Simulation summary

Ir(acac)(CO)2 adsorbed on Ir(111) precovered with 7.4 O per nm², 1.61 nm² cell, acac: acetylacetonate by rev-vdW-DF2 (remark: this method missed its lab check on clean surfaces) -> adsorption energy ΔE_ads (exothermic negative) -1.46 eV, weakening of adsorption relative to the clean surface (positive if weaker) 1.53 eV
(CH3)2NNH2 on Mo(110) with 1.8 preadsorbed CH2CHCHCH2 per nm², slab area 1.12 × 10⁻¹⁴ cm² per cell by r2SCAN+rVV10//rev-vdW-DF2 (remark: the same calculation in rev-vdW-DF2 missed its lab check on clean surfaces) -> adsorption energy ΔE_ads (exothermic negative) -1.54 eV, weakening of adsorption relative to the clean surface (positive if weaker) 0.43 eV
SiH4 adsorbed on amorphous SiO2 with 2.1 OSiMe3 and 2.1 OH per nm², coverage 0.69 per nm², intact by RPBE-D3//r2SCAN+rVV10 (remark: not checked against measurements; distant slab atoms move, so it may depend on the cell's size; one small patch, and a learned potential made the glass; the surface is metastable, as it has a lower form) -> adsorbate binding energy Eb (more negative = stronger binding) -0.25 eV
TiCl4/α-Al2O3(0001) (clean surface), associative (non-dissociative) adsorption at 0.73 nm⁻² by rev-vdW-DF2//r2SCAN+rVV10 (remark: not checked against measurements; partly dissociated, with a bond stretched by over 18%) -> adsorbate binding energy Eb (more negative = stronger binding) -3.15 eV
CO on the (0001) face of hydroxylated hexagonal La2O3 with 10.0 OH/nm², associative (non-dissociative) adsorption at 0.83 nm⁻² by r2SCAN+rVV10 (remark: not checked against measurements; one of several forms of this termination; the surface is metastable, as it has a lower form) -> adsorbate binding energy Eb (more negative = stronger binding) -0.32 eV
SiH4 adsorbed on the bare (111) surface of Si in a (2×2) adatom plus rest-atom reconstruction, associative (non-dissociative) adsorption at 0.65 nm⁻² by ωB97M-V//r2SCAN+rVV10 (remark: the same calculation in r2SCAN+rVV10 missed its lab check) -> adsorbate binding energy Eb (more negative = stronger binding) -0.33 eV
SiH2Cl2/TiN(100), clean surface, associative (non-dissociative) adsorption at 0.86 nm⁻² by r2SCAN+rVV10 (remark: this method missed its lab check; at best metastable, as a reacted form is lower in r2SCAN+rVV10) -> adsorbate binding energy Eb (more negative = stronger binding) -1.80 eV
butanal adsorbed on bare Ru(0001), associative (non-dissociative) adsorption at 0.99 nm⁻² by r2SCAN+rVV10 (remark: this method missed its lab check) -> adsorbate binding energy Eb (more negative = stronger binding) -1.67 eV
dicobalt hexacarbonyl tert-butylacetylene adsorbed on bare NiSi(010), in the setting Pnma, whose b is the shortest axis, coverage 0.44 per nm², intact by rev-vdW-DF2 (remark: not checked against measurements; partly dissociated, with a bond stretched by over 18%; the thin slab distorts; the surface is metastable, as it has a lower form; a bond of the surface opens) -> adsorbate binding energy Eb (more negative = stronger binding) -2.78 eV
SiH4 adsorbed on the Cu(111) surface by RPBE//rev-vdW-DF2 (remark: the same calculation in rev-vdW-DF2 missed its lab check) -> adsorption energy ΔE_ads (exothermic negative) 0.36 eV
H2O(ads) on the mixed Sc–Si termination of ScSi(010) (unit cell edges c < a < b) by RPBE//rev-vdW-DF2 (remark: the same calculation in rev-vdW-DF2 missed its lab check) -> adsorption energy ΔE_ads (exothermic negative) -0.51 eV
SiF4 adsorbed on Si-terminated tetragonal MoSi2(112) precovered with 7.3 Si per nm², 1.24 nm² cell by r2SCAN+rVV10//rev-vdW-DF2 (remark: the same calculation in rev-vdW-DF2 missed its lab check on clean surfaces; the search may have missed a lower arrangement of the layer) -> adsorption energy ΔE_ads (exothermic negative) -0.31 eV, weakening of adsorption relative to the clean surface (positive if weaker) -0.05 eV